PBE run on HfGeO4 in Pc finished: avg. NN distance at the Ge site (5 neighbors) = 1.885 angstrom